Simulation summary

Formula	Space group	Case	lab value	Theory	Result
3C-aluminium nitride	-	-	band gap = 5.34 eV (zinc blende, indirect)	DFT-r2SCAN	calculated energy band gap 3.94 eV
copper cadmium aluminum telluride CuCdAlTe$_{3}$	#122	temperature: 300	-	r2SCAN+rVV10	lattice thermal conductivity along the c axis at 300 K (BTE, r2SCAN) 3.21 W/m·K
Y-Zr-Ni compound YZrNi$_{2}$	#11	-	-	DFT-r2SCAN	mass density 6.78 g/cm^3; formation energy with respect to competing phases 5 meV atom⁻¹; cohesive energy of the solid 5.18 eV per atom; electronic density of states at the Fermi level N(E$_{F}$) 0.68 per eV per atom
Sc-Ni-Al compound Sc$_{3}$Ni$_{3}$Al	#63	-	-	DFT-r2SCAN	magnetic moment per atom 0.00 Bohr magnetons per atom
ilmenite cadmium metatitanate	#148	-	-	DFT-r2SCAN	κ$_{ph}$,a (300 K, r2SCAN BTE) 6.47 W/m·K; b-axis lattice thermal conductivity at 300 K from the Boltzmann transport equation with r2SCAN 6.47 W/m·K; lattice thermal conductivity along the c axis at 300 K (BTE, r2SCAN) 5.57 W/m·K; r2SCAN BTE mean free path Λ$_{50}$ at 50% thermal conductivity accumulation at 300 K 57.1 nm; isotopically pure average lattice thermal conductivity at 300 K (r2SCAN, BTE) 6.23 W/m·K; four-phonon contribution to the total scattering rate of heat-carrying phonons at 300 K (BTE, r2SCAN) 8.0 %
calcium tantalum nitride Ca$_{3}$TaN$_{3}$	#63	-	-	DFT-HSE06	maximum directional lattice thermal conductivity κ$_{lat}$ at T = 300 K (BTE with HSE06 force constants) 6.36 W/m·K
GeSbTe$_{3}$	#160	-	-	rev-vdW-DF2	volume 30.0 Å^3/atom
B33 titanium nickelide	#63	-	TiNi (phase not stated): density = 6.45 g/cm³ (near-equiatomic alloy)	DFT-r2SCAN	mass density 6.55 g/cm^3; formation energy with respect to competing phases -33 meV atom⁻¹; cohesive energy of the solid 5.05 eV per atom; electronic density of states at the Fermi level N(E$_{F}$) 0.38 per eV per atom